LuSc5Hf2N8 in Immm was studied in PET-OMat-S (machine-learned potential), where its bulk elastic modulus equals 208 GPa.
Co₈Si in I4/mmm, no. 139 was studied in SevenNet-0 (machine-learned potential), where its bulk elastic modulus equals 211 GPa.
Within MACE-MPA-0 (machine-learned potential), CaPdO₃ in Cmcm, no. 63 is found to have a bulk elastic modulus of 134 GPa.
Ti3AgAl4 in P2/m was studied in PET-MAD-S 1.6 (machine-learned potential), where its bulk elastic modulus equals 107 GPa.
Sr8Sn6SiGe in Fmm2 was studied in MACE-MPA-0 (machine-learned potential), where its bulk elastic modulus equals 35 GPa.
YInSe₃ in R3c, no. 161 was studied in PET-MAD-S 1.6+D3(BJ) (machine-learned potential), where its bulk elastic modulus equals 64 GPa.
La₂Ir₂Ni in Immm, no. 71 was studied in PBEsol, where its bulk elastic modulus equals 124 GPa.
Y4InSeS2 in I-4m2 was studied in r2SCAN, where its bulk elastic modulus equals 76 GPa.
Within rVV10, SnZnSeTe in P6₃mc, no. 186 is found to have a bulk elastic modulus of 27 GPa.
Within PBEsol, YMn₄Si₂ in Cmmm, no. 65 is found to have a bulk elastic modulus of 186 GPa.
AuSbTe in C2/m was studied in PBEsol, where its bulk elastic modulus equals 46 GPa.
Ta4Mo3 in R3m was studied in EAM (force field), where its bulk elastic modulus equals 220 GPa.